r2SCAN+D3(BJ) run on ordered Sb2Te0.75S2.25 (Pm) finished: density = 5.080 g/cm³, mean distance to the nearest neighbour = 2.560 Å, lattice constant a = 11.30 Å, lattice constant b = 3.938 Å, lattice constant c = 12.09 Å, β of the conventional cell = 90.64 °
r2SCAN run on LiZr3 (P63/mmc) finished: density = 5.459 g/cm³, mean distance to the nearest neighbour = 3.057 Å, lattice constant a = 6.264 Å, lattice constant c = 5.024 Å, mean distance from the Li site to its 12 nearest neighbours = 3.100 Å
r2SCAN run on CuAu-ordered InCuTe2 (P-4m2) finished: density = 5.929 g/cm³, mean distance to the nearest neighbour = 2.648 Å, lattice constant a = 4.415 Å, lattice constant c = 6.230 Å, mean distance from the In site to its 10 nearest neighbours = 3.775 Å [expt.: InCuTe2 (chalcopyrite, I-42d): density = 6.1 g/cm³]
HSE06+D3 run on tellurium disulfide (R-3m) finished: density = 4.202 g/cm³, mean distance to the nearest neighbour = 2.653 Å, lattice constant a = 3.770 Å, lattice constant c = 18.46 Å, shortest distance from Te to another atom = 2.653 Å
PBEsol run on ScNi2Ge2 (I4/mmm) finished: density = 6.968 g/cm³, mean distance to the nearest neighbour = 2.440 Å, lattice constant a = 3.860 Å, lattice constant c = 9.842 Å, mean distance from the Ge site to its 5 nearest neighbours = 2.324 Å
HSE06 run on FrRb2Ag3P2 (R-3m) finished: density = 5.290 g/cm³, mean distance to the nearest neighbour = 2.901 Å, lattice constant a = 6.292 Å, lattice constant c = 21.41 Å, mean distance from the P site to its 3 nearest neighbours = 2.455 Å
r2SCAN run on Zr4Cd (I4/mmm) finished: density = 6.999 g/cm³, mean distance to the nearest neighbour = 3.165 Å, lattice constant a = 3.172 Å, lattice constant c = 22.51 Å, mean distance from the Cd site to its 12 nearest neighbours = 3.164 Å
HSE06 run on HfTeCl2 (R3m) finished: density = 7.009 g/cm³, mean distance to the nearest neighbour = 2.793 Å, lattice constant a = 4.569 Å, lattice constant c = 14.82 Å, mean distance from the Cl site to its 6 nearest neighbours = 2.804 Å